## 4H-silicon carbide (P6_3mc), Nb_C defect, polytype 4H, site C(k), defect charge +1, Nb off-site after relaxation, defect density 1e20 cm^-3, scattering by free carriers excluded, direction-averaged
r2SCAN + T-matrix and Boltzmann transport results
remark: this method missed its lab check on dopants that give free carriers; the defect's scattering is probably a little low
lattice thermal conductivity at 200 K: 214 W/(m K)
lattice thermal conductivity at 400 K: 99.3 W/(m K)
lattice thermal conductivity at 600 K: 70.7 W/(m K)

## indium gallium zinc oxide (R3m), Si_In defect, modeled as ordered, 1 x 10^20 defects per cm^3 of charge +1, ignoring phonon scattering by free carriers, mean over all directions
r2SCAN + T-matrix and Boltzmann transport results
remark: this method missed its lab check on dopants that give free carriers; the defect's scattering is probably a little low; the real, disordered material conducts heat much less well
lattice thermal conductivity at 200 K: 36.0 W/(m K)
lattice thermal conductivity at 400 K: 15.7 W/(m K)
lattice thermal conductivity at 600 K: 10.2 W/(m K)

## monoclinic gallium oxide, Au_Ga defect, direction-averaged, octahedral Ga position, defect charge +2, N_defect = 1 x 10^20 cm^-3, carrier scattering of phonons omitted
r2SCAN + T-matrix and Boltzmann transport results
remark: this method missed its lab check on dopants that give free carriers; the defect's scattering is probably a little low
lattice thermal conductivity at 200 K: 23.9 W/(m K)
lattice thermal conductivity at 400 K: 11.8 W/(m K)
lattice thermal conductivity at 600 K: 7.91 W/(m K)

## carbon (Fd-3m), Te_C defect, charge state -1, 1 unpaired electron, off-center Te, free-carrier scattering neglected, defect concentration 1×10²⁰ cm⁻³
PBEsol (partly with r2SCAN force constants) + T-matrix and Boltzmann transport results
remark: the same calculation in r2SCAN missed its lab check on dopants that give free carriers; leaves out scattering by the defect's spin or reorientation; from a small supercell, whose images affect the defect strongly
lattice thermal conductivity at 200 K: 499 W/(m K)
lattice thermal conductivity at 400 K: 290 W/(m K)
lattice thermal conductivity at 600 K: 276 W/(m K)

## alpha-Al2O3 (R-3c), Mn on Al's site, charge -1, 5 unpaired electrons, no free-carrier scattering, 1e20 defects/cm³, averaged over directions
PBEsol (partly with r2SCAN force constants) + T-matrix and Boltzmann transport results
remark: the same calculation in r2SCAN missed its lab check on dopants that give free carriers; the defect's scattering is probably a little low; leaves out scattering by the defect's spin or reorientation
lattice thermal conductivity at 200 K: 50.7 W/(m K)
lattice thermal conductivity at 400 K: 21.6 W/(m K)
lattice thermal conductivity at 600 K: 14.4 W/(m K)

## BN (F-43m), Si on N's site, charge +2, 3 unpaired electrons, no free-carrier scattering, 1e20 defects/cm³
HSE06 (partly with r2SCAN force constants) + T-matrix and Boltzmann transport results
remark: the same calculation in r2SCAN missed its lab check on dopants that give free carriers; the defect's scattering is probably a little low; leaves out scattering by the defect's spin or reorientation; from a small supercell, whose images affect the defect strongly
lattice thermal conductivity at 200 K: 868 W/(m K)
lattice thermal conductivity at 400 K: 341 W/(m K)
lattice thermal conductivity at 600 K: 271 W/(m K)

## aluminum nitride, As_Al defect, defects of charge +2 at 1×10²⁰ cm⁻³, no scattering by free electrons or holes, mean over crystal directions
r2SCAN + T-matrix and Boltzmann transport results
remark: this method missed its lab check on dopants that give free carriers; the defect's scattering is probably a little low
lattice thermal conductivity at 200 K: 277 W/(m K)
lattice thermal conductivity at 400 K: 136 W/(m K)
lattice thermal conductivity at 600 K: 93.6 W/(m K)

## gallium arsenide, Si_i defect, charge +2, defect conc. 1E20 cm-3, w/o free-carrier scattering
r2SCAN + T-matrix and Boltzmann transport results
remark: this method missed its lab check on dopants that give free carriers; the defect's scattering is probably a little low
lattice thermal conductivity at 200 K: 39.8 W/(m K)
lattice thermal conductivity at 400 K: 21.3 W/(m K)
lattice thermal conductivity at 600 K: 14.6 W/(m K)